DFT results

r²SCAN predicts that interstitial S in HfTaN$_2$ [Pbcm, no. 57] (remark: with one N atom pushed out of its site) has a volume that one added S atom takes up of 23.0 Å³.
r²SCAN gives interstitial S in MgCu$_5$ [R32, no. 155] a volume that one added S atom takes up of 25.5 Å³ and a change of the cell's net moment with one S atom added of 0.00 μB.
r²SCAN predicts that interstitial S in Pt2Te [P63/mmc] has a volume that one added S atom takes up of 27.4 Å³ and a change of the cell's net moment with one S atom added of 0.00 μB.
r²SCAN predicts that interstitial S in Hf$_3$MoC$_4$ [R$\bar{3}$m, no. 166] (remark: with one C atom pushed out of its site) has a volume that one added S atom takes up of 26.3 Å³.
r²SCAN predicts that interstitial S in Ti$_3$ZnN [Cmcm, no. 63] (remark: with one N atom pushed out of its site) has a volume that one added S atom takes up of 18.9 Å³.
r²SCAN gives interstitial S in Zr$_8$CO$_3$ [C2/m, no. 12] a volume that one added S atom takes up of 17.2 Å³ and a change of the cell's net moment with one S atom added of 0.00 μB.
r²SCAN gives interstitial S in monoclinic tridymite (SiO2) [Cc] a volume that one added S atom takes up of 37.4 Å³ and a change of the cell's net moment with one S atom added of 0.00 μB.
r²SCAN predicts that interstitial S in Ir$_3$Si$_2$ [P$\bar{3}$m1, no. 164] (remark: with one Si atom pushed out of its site) has a volume that one added S atom takes up of 10.0 Å³.